At the Stillinger-Weber (force field) level, ordered ZnTe0.5S0.5 (P-4m2) shows a ZnTe–ZnS mixing energy (F-43m endmembers as reference) of 46.34 meV/atom.